GeSi3 (R3m), substitutional P impurity at the Si site (P(Si)) (next to 3 Ge and 1 Si), under +1.5% of biaxial strain in the (0001) plane ({111} on the underlying cubic axes), 1 in 21 | DFT (PBE) | calculated occupied-unoccupied gap: 0.000 eV
Al4N3P (P-43m) | optB88-vdW | calculated occupied-unoccupied gap: 0.000 eV
AlAs3Ga2 (Cm), neutral antisite As on the Ga sublattice (As(Ga)), 30-atom cell | HSE06 hybrid DFT | calculated occupied-unoccupied gap: 0.990 eV
Ge6SiSn (P3m1), neutral antisite Ge on the Si sublattice (Ge(Si)), 32-atom cell | PBE0 | calculated occupied-unoccupied gap: 0.058 eV
S3Se3Sn2Ti (P3m1), substitutional Sb impurity at the Sn site (Sb(Sn)) (site 2 of 2), 1 in 8 | HSE06 hybrid DFT | calculated occupied-unoccupied gap: 0.000 eV
AlIn4Sb5 (Cm), neutral In monovacancy (V(In)) (site 1 of 4), 30-atom cell | HSE06 hybrid DFT (remark: doubtful: the step to a band edge, which was taken from another method's bands, may not hold here) | calculated occupied-unoccupied gap: 0.000 eV
MoSe4W (P-3m1), substitutional P impurity at the Se site (P(Se)) (site 2 of 4), 1 in 24 | PBE+D3(BJ) | calculated occupied-unoccupied gap: 0.000 eV
AlAs2Ga2Sb (P3m1) | revTPSS | calculated occupied-unoccupied gap: 0.000 eV